First-principles data

crystal & symmetry & case & theory & remark & result & observed \\
\hline
chalcopyrite ZnSiN$_2$ & - & -1.2% biaxial strain in the (001) plane & r²SCAN & - & total energy per atom referenced to zero strain 2.871 meV/atom; half-trace of the in-plane stress tensor (compression negative) -3.684 GPa & - \\
LaFBr$_2$ & P6$_3$/mmc & +0.75% uniaxial strain along [11-20] & HSE06+D3 & - & minimum optical phonon frequency ω$_{min}$ at the Γ point (imaginary modes negative) 11.55 cm⁻¹ & - \\
AgTeF$_6$ & Fm-3m & - & LDA & - & E$_f$ -1.79 eV atom⁻¹ & - \\
Cu$_3$Al$_2$GaS$_6$ & C2/m & - & PET-OMAD-S (machine-learned potential) & - & aggregate shear-wave velocity V$_S$ 2.303 km s⁻¹; elastic Debye temperature θ$_D$ 293.0 K & - \\
TiV$_5$C$_3$ & R3 & - & HSE06 & - & E$_f$ -0.65 eV atom⁻¹ & - \\
NbMoN & P4/nmm & +2% biaxial strain in the (001) plane, other dimensions held & MACE-MPA-0 (machine-learned potential) & without LO-TO splitting & highest optical phonon frequency at Γ 434 cm⁻¹ & - \\
YScPd2 & Fm-3m & on the lattice of YScCu2 & LDA & - & DOS near E$_F$ (about ±0.2 eV) 0.654 states/eV per atom; avg. Fermi velocity v$_F$ 6.066 10⁵ m/s & - \\
Fr2CuAgTiS4 & C222 & +1% uniaxial strain along [010] & r²SCAN & - & longest S bond length in the first coordination shell 2.586 angstrom & - \\
Sc$_4$Ru & I4/m & - & PBEsol & without LO-TO splitting & highest optical phonon frequency at Γ 265 cm⁻¹ & - \\
ordered Ga$_{0.25}$Al$_{0.75}$As & P2/m & - & GFN1-xTB (tight binding) & doubtful: it relaxed to a cell whose proportions differ from the given one's by over 8% & mean atomic volume 17.4 Å³/atom & - \\
LuHfNO2 & I212121 & - & MACE-MPA-0 (machine-learned potential) & - & mean atomic volume 12.9 Å³/atom & - \\
HfFe$_5$ & F-43m & at 5 GPa & OFR2 & - & mean atomic volume 12.4 Å³/atom & - \\
Tl$_2$Ga$_2$S$_3$Te & P3m1 & at 2 GPa & r²SCAN+D3(BJ) & - & computed energy band gap 0.33 eV & - \\
CdIn$_2$HfO$_6$ & R3 & - & PBEsol & - & E$_f$ -2.05 eV atom⁻¹ & - \\
Mg$_3$IrGa$_3$Ge$_2$ & P-62m & - & HSE06 & doubtful & DOS near E$_F$ (about ±0.2 eV) 0.336 states/eV per atom & - \\
TiAl$_2$ & Cmcm & on the lattice of MoAl2 & PBEsol+DMFT & - & maximum PM-phase persistent d-shell moment 0.192 Bohr magnetons; largest unscreened (instantaneous) d-shell local moment 1.669 Bohr magnetons; effective mass enhancement 1.162 & - \\
Sr$_2$TaNO$_3$ & Cmcm & - & HSE06 & - & minimum optical phonon frequency ω$_{min}$ at the Γ point (imaginary modes negative) -71.01 cm⁻¹ & - \\
Ni2AuAg & Fm-3m & on the lattice of Ni2AuSn & r²SCAN & - & nearest-neighbor distance averaged over all atoms 2.656 angstrom; average of the 8 shortest interatomic distances from the Ag site 2.656 angstrom & - \\
CsCuAlF$_6$ & C2 & - & PBEsol & - & minimum optical phonon frequency ω$_{min}$ at the Γ point (imaginary modes negative) 57.24 cm⁻¹ & - \\
CsScCdI$_6$ & P312 & - & PET-MAD-S 1.6 (machine-learned potential) & - & modulus of rigidity (Hill average) 4.76 GPa; Young's modulus E in the Hill approximation 12.61 GPa; stiffness matrix element C11 21.86 GPa; stiffness matrix element C12 9.28 GPa; stiffness matrix element C13 8.09 GPa; stiffness matrix element C33 15.20 GPa & - \\
As$_2$O$_3$ & P31c & at 5 GPa & r²SCAN+D3(BJ) & - & computed E$_g$^dir 2.971 eV & As2O3 (monoclinic, P21/c) at ambient pressure: band gap = 4.0 eV \\
MgNb$_2$Si$_2$ & P4/mbm & - & PET-OMat-S (machine-learned potential) & without LO-TO splitting & highest optical phonon frequency at Γ 442 cm⁻¹ & - \\
GaAlNP & P222$_1$ & - & PET-OMAD-S (machine-learned potential) & - & modulus of rigidity (Hill average) 63.36 GPa; Young's modulus E in the Hill approximation 161.1 GPa; Poisson's ratio (Voigt–Reuss–Hill average) 0.271; estimated Vickers hardness (empirical correlation) 9.568 GPa; longitudinal acoustic velocity (polycrystalline average) 7.193 km s⁻¹; aggregate shear-wave velocity V$_S$ 4.030 km s⁻¹ & - \\
BiInO$_2$S & P4mm & - & LDA & doubtful & harmonic mean of the directional hole effective masses 0.832 m0 & - \\
Zr$_3$S$_4$Te$_2$ & P3m1 & - & v2-sregTM & - & DOS near E$_F$ (about ±0.2 eV) 0.242 states/eV per atom & - \\
Zr$_2$InN MAX phase & - & +1.5% uniaxial strain along [0001] & r²SCAN+SOC & - & DOS near E$_F$ (about ±0.2 eV) 0.397 states/eV per atom; total energy per atom referenced to zero strain 2.160 meV/atom; axial stress under uniaxial loading (tensile positive) 2.634 GPa & - \\
InGa$_2$AlAs$_3$P & Cm & - & PBEsol & - & largest normal-mode wavenumber at the simulation cell's Brillouin-zone center 388.6 cm⁻¹; InGa$_2$AlP$_4$–InGa$_2$AlAs$_4$ mixing energy (P-42m endmembers as reference) 4.999 meV/atom & - \\
TiRhAl2 & P4/mmm & on the lattice of TiAgAl2 & PBEsol & - & DOS near E$_F$ (about ±0.2 eV) 0.679 states/eV per atom; avg. Fermi velocity v$_F$ 3.517 10⁵ m/s & - \\
EuY$_2$O$_4$I & P4/mmm & on the lattice of EuSb2O4I & LDA+U+SOC & - & magnetic moment per atom 0.75 Bohr magnetons per atom & - \\
LiAlI$_4$ & I-4 & - & PBEsol & - & stiffness matrix element C13 6.24 GPa; stiffness matrix element C33 11.31 GPa; stiffness matrix element C44 5.98 GPa; Poisson's ratio (Voigt–Reuss–Hill average) 0.260; longitudinal acoustic velocity (polycrystalline average) 1.657 km s⁻¹; aggregate shear-wave velocity V$_S$ 0.943 km s⁻¹ & - \\
SrCoO$_6$I & P312 & - & r²SCAN & doubtful & m$_e$* 2.57 m0 & - \\
Mg$_4$ZnCdO$_6$ & C2/m & - & HSE06 & - & E$_f$ -2.26 eV atom⁻¹ & - \\